Simulation summary

1. (0001) rhombohedral NdDy surface (space group R3m): RPBE ΔE_H (RPBE) -0.71 eV
2. cubic BiIn31N32 (space group Pm-3m): r2SCANh theoretical density 8.67 g/cm³, energy relative to the most stable decomposition products 204 meV atom⁻¹